Computed values

| crystal | symmetry | system | method | result |
|---|---|---|---|---|
| Ca3Bi3As2PSe2S | P1 | - | r²SCAN | hole effective mass mh* harmonically averaged over directions 0.467 m₀; Hill shear modulus 33.69 GPa; Young's modulus (Voigt–Reuss–Hill average) 83.44 GPa; alloy formation enthalpy from the Cm parent compounds Ca3Bi3As2PS3 and Ca3Bi3As2PSe3 2.133 meV atom⁻¹; νH 0.238; aggregate compressional wave velocity VP 4.093 km s⁻¹ |
| Ta4Ga2N | Pbam | (010) surface, 14.7 Å film | HSEsol+SOC | density of electronic states g(E) within roughly 0.2 eV on either side of the Fermi level 0.377 states/eV per atom |